PBE predicts that a thin film exposing the (001) face of aluminium arsenide (about 8 Å thick, with B for the outermost Al) has a near-Fermi-level density of states (DOS, window half-width ≈ 0.2 eV) of 0.539 states/eV per atom.
LDA predicts that the (100) surface of monoclinic FeNi6 in C2/m, no. 12 (4.1 Å film) has a near-Fermi-level density of states (DOS, window half-width ≈ 0.2 eV) of 1.612 states/eV per atom, a spin polarization around the Fermi energy of -79.31 % and a highest spin magnetic moment among all atomic sites of 2.908 μB.
PBEsol gives the (100) surface of tetragonal TiNbO4 in I-4m2, no. 119 (3.9 Å film) a near-Fermi-level density of states (DOS, window half-width ≈ 0.2 eV) of 0.398 states/eV per atom and a highest spin magnetic moment among all atomic sites of 0.000 μB.
PBEsol gives the (110) surface of tetragonal Mo5As4 in I4/m, no. 87 (13.5 Å film) a near-Fermi-level density of states (DOS, window half-width ≈ 0.2 eV) of 0.568 states/eV per atom.
r2SCAN predicts that the (0001) surface of hcp elemental lead in P63/mmc, no. 194 (17.5 Å film) has a near-Fermi-level density of states (DOS, window half-width ≈ 0.2 eV) of 0.493 states/eV per atom.
PBEsol gives IrPd in P4/mmm a near-Fermi-level density of states (DOS, window half-width ≈ 0.2 eV) of 1.307 states/eV per atom.
LDA gives the (010) surface of orthorhombic TiNb2CN2 in Imm2, no. 44 (8.7 Å film) a near-Fermi-level density of states (DOS, window half-width ≈ 0.2 eV) of 0.473 states/eV per atom.
PBEsol predicts that the (100) surface of Pt2GeSi in Pmn21 (5.5 Å film) has a near-Fermi-level density of states (DOS, window half-width ≈ 0.2 eV) of 0.473 states/eV per atom.
PBEsol predicts that the (100) surface of monoclinic TaW in C2/m, no. 12 (16.0 Å film) has a near-Fermi-level density of states (DOS, window half-width ≈ 0.2 eV) of 0.820 states/eV per atom.
LDA gives the (100) surface of orthorhombic TiMo in Cmmm, no. 65 (14.3 Å film) a near-Fermi-level density of states (DOS, window half-width ≈ 0.2 eV) of 1.191 states/eV per atom.
optB88-vdW gives the (110) surface of zinc blende indium monobismuthide (14.2 Å film) (remark: doubtful) a near-Fermi-level density of states (DOS, window half-width ≈ 0.2 eV) of 0.042 states/eV per atom.
PBEsol predicts that the (110) surface of tetragonal RhPtAl2 in P4/mmm, no. 123 (11.0 Å film) has a near-Fermi-level density of states (DOS, window half-width ≈ 0.2 eV) of 0.367 states/eV per atom.
PBE gives Ni3Sn in Pmmn (remark: doubtful) a near-Fermi-level density of states (DOS, window half-width ≈ 0.2 eV) of 0.680 states/eV per atom.
PBE predicts that the (10-10) surface of trigonal TiMoN2 in P-3m1, no. 164 (12.3 Å film) has a near-Fermi-level density of states (DOS, window half-width ≈ 0.2 eV) of 0.377 states/eV per atom.
r2SCAN+rVV10 gives the (010) surface of orthorhombic TaNb2CN2 in Immm, no. 71 (4.4 Å film) a near-Fermi-level density of states (DOS, window half-width ≈ 0.2 eV) of 0.392 states/eV per atom.
PBEsol gives cubic Pt2CuZn in Fm-3m, no. 225 a near-Fermi-level density of states (DOS, window half-width ≈ 0.2 eV) of 0.172 states/eV per atom and a mean Fermi velocity ⟨vF⟩ of 9.790 10⁵ m/s.
LDA gives orthorhombic Cu2GeSe3 in Imm2 a near-Fermi-level density of states (DOS, window half-width ≈ 0.2 eV) of 0.175 states/eV per atom.
PBEsol predicts that Si3Ge in Cc has a near-Fermi-level density of states (DOS, window half-width ≈ 0.2 eV) of 0.125 states/eV per atom.
PBEsol gives the (0001) surface of corundum vanadium trioxide (9.5 Å film) a near-Fermi-level density of states (DOS, window half-width ≈ 0.2 eV) of 0.606 states/eV per atom and a spin polarization around the Fermi energy of 28.86 %.
PBE gives C38-type manganese aluminum germanide a near-Fermi-level density of states (DOS, window half-width ≈ 0.2 eV) of 0.509 states/eV per atom, a spin polarization around the Fermi energy of -6.51 % and a highest spin magnetic moment among all atomic sites of 2.026 μB. In experiments on it, the ordered moment is 1.7 μB (Cu2Sb type, for Mn, M(I) site).
optB88-vdW gives the (100) surface of orthorhombic copper diselenide (12.4 Å film) a near-Fermi-level density of states (DOS, window half-width ≈ 0.2 eV) of 0.480 states/eV per atom.
r2SCAN+D3(BJ) predicts that a sheet of PtTe in R-3m (3 layers) has a near-Fermi-level density of states (DOS, window half-width ≈ 0.2 eV) of 0.458 states/eV per atom.
PBEsol gives the (110) surface of cubic GeNiSi in F-43m, no. 216 (5.9 Å film) a near-Fermi-level density of states (DOS, window half-width ≈ 0.2 eV) of 0.544 states/eV per atom.
revPBE predicts that the (110) surface of cubic copper in Fm-3m, no. 225 (5.1 Å film) (remark: doubtful) has a near-Fermi-level density of states (DOS, window half-width ≈ 0.2 eV) of 0.381 states/eV per atom.